DFT results

According to HSE06 hybrid DFT, BCaPt<sub>3</sub> (P4mm) (remark: without LO-TO splitting) has a highest Γ-point phonon frequency of 604 cm-1. At the r2SCAN meta-GGA level, Hf2AuAl (I4/mmm) shows a formation energy of -0.43 eV atom⁻¹. At the LAK level, ZrPd3Si5 (Imm2) shows a DOS within ~0.2 eV of E<sub>F</sub> of 0.293 states/eV per atom. At the DFT-LDA level, CsRhSe<sub>2</sub> (R-3m) shows an average volume per atom of 24.2 A^3/atom. At the r2SCAN meta-GGA level, ordered Sn<sub>0.25</sub>Si<sub>0.75</sub>O<sub>2</sub> (Immm) (-0.75% uniaxial deformation along [100]) shows an average volume per atom of 8.9 A^3/atom. According to N12, CuIn<sub>4</sub>Ni<sub>5</sub> (P4/mmm) has a formation energy of -0.17 eV atom⁻¹. According to LDA+U, a two-dimensional structure of CrO<sub>6</sub>W (lattice parameters set to WMoO<sub>6</sub> values) has a calculated E<sub>g</sub> of 0.81 eV. According to MACE-MPA-0 (machine-learned potential), CdCu<sub>2</sub>GeS<sub>2</sub>Se<sub>2</sub> (C2) has a wavenumber of the lowest-lying optical phonon at the Brillouin zone centre (negative if imaginary) of 53.91 cm-1. At the MS-PBEl level, IrPtAg2Al4 (P4mm) (-1.5% uniaxial strain along [100]) shows an average volume per atom of 15.0 A^3/atom. At the DFT-LDA level, Lu<sub>2</sub>S<sub>3</sub> (Fddd) shows an average volume per atom of 22.4 A^3/atom. At the GGA-PBEsol level, MoNb<sub>6</sub>Pd (Cmmm) shows a DOS within ~0.2 eV of E<sub>F</sub> of 0.790 states/eV per atom. At the GGA-PBEsol level, PbRb<sub>2</sub>Te<sub>2</sub> (Ibam) shows a m<sub>h</sub>* (harmonic average over directions) of 1.613 m_0.